DFT results

## a-In–Ga–Zn–O with cation ratio In:Ga:Zn = 10:1:1, Ga atom (bonded to 4 O; to 5 O without the defect; 2.26 Å from the defect) at an O vacancy (charge +2; the missing O was bonded to 2 In and 1 Ga; nearest metals In at 2.0 Å, In at 2.2 Å, Ga at 2.3 Å, In at 3.6 Å and Zn at 3.8 Å)
HSE06 on r2SCAN geometries results
remark: such values missed their lab check; a learned potential made the glass; includes a lasting rearrangement of the glass
⁷¹Ga quadrupole coupling constant (C_Q): -13.6 MHz

## isolated GeO2(100) slab of 5 cation planes built from the α-PbO2-like Pbcn phase, indexed with a = 4.3 Å, b = 5.3 Å, c = 4.8 Å, no adsorbates
r2SCAN+rVV10 results
remark: this method missed its lab check
deviation of the cation interplanar spacing d_1,2 from its bulk value (planes indexed from the surface, averaged over the two film surfaces): -1.7 %
deviation of the cation interplanar spacing d_2,3 from its bulk value (planes indexed from the surface, averaged over the two film surfaces): 0.0 %

## diamond-structure Ge (Fd-3m) in which Sb replaces 1.56% of the atoms (N_Sb = 6.8×10²⁰ cm⁻³), regularly spaced neutral dopants, constrained to the pristine r2SCAN cell, no SO coupling, CBM assigned to the L point
HSE06 on r2SCAN geometries results
remark: this method missed its lab check
rigid-band blue shift of the absorption edge of the undoped host at the same electron density: 0.461 eV
optical effective mass of the undoped host in the rigid-band approximation at the same electron concentration: 0.167 m_0
unscreened plasma energy Ep for an equal density of conduction electrons in the frozen band structure of the undoped crystal: 2.37 eV

## amorphous In-Ga-Zn oxide (In:Ga:Zn = 1:3:2), O atom (bonded to 1 In, 1 Ga and 1 Zn; 3.21 Å from the defect) (the lower in coupling of 2 such) at an O vacancy (charge +2; the missing O was bonded to 2 Ga and 1 Zn; nearest metals Ga at 2.3 Å, Zn at 2.7 Å, Ga at 3.2 Å, Ga at 3.4 Å and Zn at 3.5 Å)
HSE06 on r2SCAN geometries results
remark: such values missed their lab check; a learned potential made the glass
NQCC C_Q for ¹⁷O: 4.40 MHz

## unsupported (101) slab of rutile SnO2 (space group P42/mnm) containing 6 cation layers, adsorbate density 1 HF/27 Å² on each face
r2SCAN+rVV10 results
remark: not checked against measurements
average metal–OH bond length of surface μ_2-OH: 2.08 Å
mean QTAIM charge of surface OH with 2 nearest-neighbour cations: -0.59 e

## Pbcn-phase HfO2 with La substituting 6.25% of the cations, compensated by O vacancies at 1.56% of O sites, stress-free, Hf30La2O63 SQS supercell, one configuration
HSE06 on r2SCAN+rVV10 geometries results
remark: not checked against measurements
energy relative to the polar orthorhombic Pca2_1 phase: 17.3 meV per formula unit

## H-passivated Si(001)-(2×1), reaction BCl3(g) + H* → BCl2* + HCl(g) (exchange with a surface group; the two bonds swap partners) at a surface Si atom, lateral cell area of 2.36 nm²
r2SCAN+rVV10 results
R(B-Si) in the transition-state geometry, new bond: 2.16 Å
R(Cl-H) in the transition-state geometry, new bond: 1.57 Å
TS bond length of the Si–H bond that is cleaved: 1.90 Å
TS bond length of the B–Cl bond that is cleaved: 2.33 Å
lower bound on the size of the imaginary frequency along the reaction coordinate at the TS: 678 1/cm

## clean Ru(0001), reaction RuCpEt(CO)2 → C9H9O2Ru* + H* (by C-H scission; RuCpEt(CO)2 = dicarbonyl(cyclopentadienyl)(ethyl)ruthenium) at a full inhibitor layer of acetylacetone (enol) (bound by Hacac → C5H7O2* + ½ H2; 2.5 per nm²), slab cell with a surface area of 1.57 nm²
r2SCAN+rVV10 results
remark: the inhibitors move aside, over an unknown barrier
atoms-in-molecules (AIM) charge of the reacting C atom at the transition state: -0.16 e
atoms-in-molecules (AIM) charge of the reacting H atom at the transition state: -0.06 e

## substitutional Mo atom occupying the Nb site at the (11-20) wall between 180° domains in R3c LiNbO3, Y wall, defect charge +1 e, site (0, 0, 0) of the paraelectric rhombohedral parent cell, A_wall = 82 Å² per defect
HSE06 on r2SCAN+rVV10 geometries results
remark: not checked against measurements
intrinsic domain-wall motion barrier (no defect) for the same wall area: 0.219 eV

## dissociation of CoOBr into CoBr and O in the gas phase
PBE0-D3(BJ)//ωB97X-D3(BJ) results
remark: not checked against measurements
bond dissociation energy at 0 K: 4.08 eV

## Rh(211): Rh(CH3C(O)CHC(CH2)O)(C2H4)2* -> Rh(C2H4)2* + CH3C(O)CHC(CH2)O*
rev-vdW-DF2 results
remark: this method puts whole depositions too far uphill; a pose with a barely broken bond is lower
surface reaction energy ΔE, each adsorbate in its own cell: -0.28 eV

## gaseous WF5(OEt)⁺, doublet, cation of: ethoxopentafluorotungsten
ωB97X-D3(BJ) results
remark: the ion is at best metastable
max. Hirshfeld spin on any one F atom: 0.02
net Hirshfeld spin of the OC2H5 fragment: 0.96

## bare TiN(100), reaction [C4H9S]* + Ru(dmbd)(CO)3 → [C4H9S]Ru(dmbd)(CO)2* + CO (Ru(dmbd)(CO)3 = tricarbonyl(2,3-dimethylbutadiene)ruthenium) at a full inhibitor layer of butanethiol (bound by BuSH → C4H9S* + ½ H2; 5.6 per nm²), less one molecule per cell,, 1.78 nm² cell, gas at 10 Pa
transition-state theory on r2SCAN+rVV10 results
remark: not checked against measurements; from a constrained structure, not a true saddle; its electronic state is in doubt; the reference layer relaxed to a lower form; with estimated vibrations
Arrhenius Ea of the reaction from the adsorbed state at 250 °C: 2.64 eV
log10 A (s⁻¹), reaction from the adsorbed state, 250 °C: 11.1
decadic logarithm of the rate coefficient in s⁻¹ for reaction out of the adsorbed state at 250 °C: -14.3

## a-In–Ga–Zn–O with cation ratio In:Ga:Zn = 2:1:3, In atom (bonded to 5 O at 2.01 to 2.32 Å), melt-quench model no. 2, without defects
LAK on r2SCAN geometries results
remark: such values missed their lab check, which had only other elements; a learned potential made the glass
¹¹⁵In quadrupolar coupling constant C_Q: 258 MHz

## vacancy of Pd in free-standing monolayer PdS2 (pentagonal)
r2SCAN+rVV10 results
remark: not checked against measurements
E_f(q = 0), μ_Pd = μ(fcc Pd): 2.59 eV
neutral defect formation energy (S-rich): 1.94 eV
neutral defect formation energy (Pd-rich): 2.59 eV

## EtCpH adsorbed on Al/Ni-terminated NiAl(110), EtCpH: 1-ethylcyclopentadiene
detailed balance with unit sticking on r2SCAN+rVV10//rev-vdW-DF2 results
remark: the same calculation in rev-vdW-DF2 missed its lab check on binding energies
log10 of the desorption rate constant in s⁻¹ at 200 °C: 8.5
log10 of the desorption rate constant in s⁻¹ at 300 °C: 10.1
log10 of the desorption rate constant in s⁻¹ at 400 °C: 11.1

## α-cristobalite SiO2(101) with 4.9 single Si-OH groups per nm², reaction O-Zr(NEtMe)3* + NH3 → O-Zr(NH2)(NEtMe)2* + HNEtMe (co-reactant's ligand exchange; following O-H* + Zr(NEtMe)4 → O-Zr(NEtMe)3* + HNEtMe; the grafted Zr is bonded to one O and one OH of the surface), lateral cell area of 1.63 nm²
HSE06-D3(BJ)//r2SCAN+rVV10 results
remark: r2SCAN+rVV10 missed its lab check on barriers; a lower path may exist
Ea (relative to the adsorbed state): 0.56 eV
apparent activation energy (TS relative to the separated reactants): -0.20 eV
reverse activation barrier with an intermediate as starting state: 0.30 eV
overall reaction barrier, maximum energy rise from any state to a subsequent state, including product desorption: 1.21 eV

## cubic gallium arsenide, boron substitutional on arsenic, q = -2, without phonon-carrier scattering
PBEsol (partly with r2SCAN force constants) + T-matrix and Boltzmann transport results
remark: the same calculation in r2SCAN missed its lab check on dopants that give free carriers; the defect's scattering is probably a little low
critical defect concentration for a 10% drop in κL at 300 K: 3e+19 cm^-3
critical defect concentration for a 50% drop in κL at 300 K: 5.2e+20 cm^-3

## gas-phase reaction InMe3(NCMe) → InMe3 + MeCN, NCMe: acetonitrile
PBE0-D3(BJ) results
In-N bond length to the leaving ligand in the reactant: 2.475 Å
cumulative Wiberg-Mayer bond order of the leaving ligand to the remaining fragment: 0.30
relaxed force constant of the cleaved bond, before cleavage: 32 N/m
Bader charge of the leaving ligand in the reactant: 0.04 e
non-ZPE-corrected dissociation energy to fragments in their unrelaxed geometries: 50 kJ mol⁻¹

## HfZrO4 in Pc, Ti on Hf's site next to interstitial H, an ordered alloy, in its lowest form at each charge
HSE results
remark: not checked against measurements
lowest principal value of the elastic dipole tensor for q = +1, EF = E_VBM (positive = expansive): -8.2 eV
intermediate principal value of the elastic dipole tensor (positive = expansive) for charge state +1, Fermi level at the VBM: -4.5 eV
highest elastic dipole principal value for the defect with charge +1, Fermi level at the top of the valence band (expansion positive): -1.3 eV

## V3B4 in Immm, (010)-oriented single crystal, current direction [100], completely diffuse boundary scattering at the surfaces
r2SCAN + a Boltzmann size-effect model results
remark: not checked against measurements; its bulk resistivity comes from a calculation that missed its lab check
thin-film resistivity at 295 K and 5 nm thickness: 17.5 μΩ cm
thin-film resistivity at 295 K and 10 nm thickness: 13.0 μΩ cm
thin-film resistivity at 295 K and 20 nm thickness: 10.6 μΩ cm

## Ni4YB in P6/mmm, structure optimized with r2SCAN
PBEsol + Boltzmann transport with a constant relaxation time results
remark: the same calculation in r2SCAN missed its lab check on Hall coefficients for a constant mean free path; a component's sign depends on the scattering that is assumed; so anisotropic that a polycrystal's value can lie far from the mean
weak-field ordinary Hall coefficient at 295 K with the magnetic field along the a axis: 2.13 ×10⁻¹⁰ m³/C
ordinary part of the weak-field Hall coefficient at 295 K for H//c (RH < 0 if electron-like): 2.88 ×10⁻¹⁰ m³/C
orientation-averaged normal Hall coefficient at 295 K (low field, negative for n-type conduction): 2.38 ×10⁻¹⁰ m³/C

## hydroxylated monoclinic HfO2(001) surface with a bridging OH density of 7.6 nm⁻², reaction O-H* + Hf(NMe2)4 → O-Hf(NMe2)3* + HNMe2 (first ligand exchange), lateral cell area of 1.06 nm²
RPBE//r2SCAN+rVV10 results
remark: not checked against measurements
E_ads before reaction (negative = bound): 1.60 eV
net reaction energy including product desorption, from separated reactants to separated products: 0.05 eV
reaction energy for the lowest-energy site found, between separated reactants and separated products: -0.45 eV
reaction energy ΔE, separated reactants → adsorbed products (before desorption): 0.96 eV
E_des of the gaseous product: -0.92 eV

## rearranged form of amorphous InGaZnO4 with OH, after adsorbing 5.2 HCl per nm², removal of one surface atom as ZnCl2(g), 1.16 nm² cell
RPBE//r2SCAN+rVV10 results
remark: not checked against measurements; a rebuilt layer, which a real surface needn't reach; an upper bound; one patch of a glass that a learned potential made
ΔE_removal at the most favorable site found, with any ligands drawn from the surface: 1.13 eV